Simulation summary

With r2SCAN+rVV10, we obtain for a vacuum-separated HfO2 (001) slab containing 7 cation planes and constructed from the non-centrosymmetric orthorhombic structure (space group Pca2_1) (polar axis c, bare, faces named by its polarization as cut) (remark: not checked against measurements; the film left that phase as it relaxed, and what it became depends on the search) an excess stress per face along the cell's 5.01 Å edge (positive if tensile) of -0.50 N/m, an excess stress per face perpendicular to the cell's 5.01 Å edge (positive if tensile) of 4.93 N/m and a magnitude of the shear excess stress per face along the cell's 5.01 Å edge of 0.74 N/m.